Computed values

α-cristobalite SiO2(101) with 4.9 single silanols per nm², reaction O-Sc(C5H5)2* + H2O → O-Sc(C5H5)(OH)* + CpH (co-reactant's ligand exchange; following O-H* + ScCp3 → O-Sc(C5H5)2* + CpH; the grafted Sc is bonded to one O and one OH of the surface), 1.63 nm² cell by transition-state theory on HSE06-D3(BJ)//r²SCAN+rVV10 with a ωB97M-V cluster correction (remark: r2SCAN+rVV10 missed its lab check on barriers; the products lie above the transition state) => log10 of the rate of crossing the barrier in s⁻¹ (from the gas at 1 Torr, per free site, 300 °C) 1.0, log10 of the rate of crossing the barrier in s⁻¹ (from the gas at 1 Torr, per free site, 400 °C) 1.2, log10 of the rate constant of crossing the barrier in s⁻¹ (from the adsorbed state, 100 °C) -3.4, log10 of the rate constant of crossing the barrier in s⁻¹ (from the adsorbed state, 200 °C) -0.2, log10 of the rate constant of crossing the barrier in s⁻¹ (from the adsorbed state, 300 °C) 1.9, log10 of the rate constant of crossing the barrier in s⁻¹ (from the adsorbed state, 400 °C) 3.3
H-terminated Ge(110) (one H per surface Ge atom), etch step (*Ge)(*GeH)Ge(OH)2 + HF(g) → (*Ge)GeF(OH)2 + *GeH2 (HF breaking the Ge-Ge chain bond; once the site has reacted with 1 H2O), computational cell spanning 1.36 nm² in the surface plane by transition-state theory on HSE06-D3(BJ)//r²SCAN+rVV10 with a ωB97M-V cluster correction (remark: r2SCAN+rVV10 missed its lab check on barriers; a higher saddle may lie on the way) => log10 of the rate of crossing the barrier in s⁻¹ (from the gas at 1 Torr, per free site, 25 °C) -19.2, log10 of the rate of crossing the barrier in s⁻¹ (from the gas at 1 Torr, per free site, 250 °C) -9.8, log10 of the rate of crossing the barrier in s⁻¹ (from the gas at 1 Torr, per free site, 600 °C) -4.7, log10 of the rate constant of crossing the barrier in s⁻¹ (from the adsorbed state, 25 °C) -18.0, log10 of the rate constant of crossing the barrier in s⁻¹ (from the adsorbed state, 250 °C) -4.9, log10 of the rate constant of crossing the barrier in s⁻¹ (from the adsorbed state, 600 °C) 2.2
β-Si3N4 (0001) slab with 6.0 surface NH2 and 6.0 surface NH per square nanometer, etch step (*N)2GeF2 + HF(g) → (*N)GeF3···*NH (HF adding across the Ge-N back bond; once the site has reacted with 1 HF; Ge in place of the reacting Si atom; the site also has a dative bond to *NH2), simulation cell with a 1.50 nm² cross-section parallel to the surface by transition-state theory on rev-vdW-DF2//r²SCAN+rVV10 (remark: r2SCAN+rVV10 missed its lab check on barriers) => log10 of the rate of crossing the barrier in s⁻¹ (from the gas at 1 Torr, per free site, 250 °C) 3.3, log10 of the rate of crossing the barrier in s⁻¹ (from the gas at 1 Torr, per free site, 600 °C) 2.8, log10 of the rate constant of crossing the barrier in s⁻¹ (from the adsorbed state, 25 °C) 0.3, log10 of the rate constant of crossing the barrier in s⁻¹ (from the adsorbed state, 250 °C) 5.5, log10 of the rate constant of crossing the barrier in s⁻¹ (from the adsorbed state, 600 °C) 8.2
hydrogen-passivated silicon (111) surface, reaction Ga(CH3)3(g) + H* → Ga(CH3)2* + CH4(g) (exchange with a surface group; the two bonds swap partners) at a surface Si atom, cell cross-section 1.15 nm² parallel to the surface by transition-state theory on HSE06-D3(BJ)//r²SCAN+rVV10 (remark: not checked against measurements) => log10 of the rate of crossing the barrier in s⁻¹ (from the gas at 1 Torr, per free site, 400 °C) -5.6, log10 of the rate of crossing the barrier in s⁻¹ (from the gas at 1 Torr, per free site, 600 °C) -4.2, log10 of the rate of crossing the barrier in s⁻¹ (from the gas at 1 Torr, per free site, 800 °C) -3.3, log10 of the rate of crossing the barrier in s⁻¹ (from the gas at 1 Torr, per free site, 1000 °C) -2.7, log10 of the rate constant of crossing the barrier in s⁻¹ (from the adsorbed state, 400 °C) 2.9, log10 of the rate constant of crossing the barrier in s⁻¹ (from the adsorbed state, 600 °C) 4.9
hydroxylated α-Al2O3(0001), with 15.3 bridging OH per nm², reaction O-H* + ZnMe2 → O-ZnMe* + CH4 (first ligand exchange), calculated in a cell of 1.37 square nanometers by transition-state theory on rev-vdW-DF2//r²SCAN+rVV10 (remark: r2SCAN+rVV10 missed its lab check on barriers) => log10 of the rate of crossing the barrier in s⁻¹ (from the gas at 1 Torr, per free site, 100 °C) -0.9, log10 of the rate of crossing the barrier in s⁻¹ (from the gas at 1 Torr, per free site, 200 °C) -0.4, log10 of the rate of crossing the barrier in s⁻¹ (from the gas at 1 Torr, per free site, 300 °C) 0.0, log10 of the rate of crossing the barrier in s⁻¹ (from the gas at 1 Torr, per free site, 400 °C) 0.2, log10 of the rate constant of crossing the barrier in s⁻¹ (from the adsorbed state, 100 °C) 4.2, log10 of the rate constant of crossing the barrier in s⁻¹ (from the adsorbed state, 200 °C) 6.1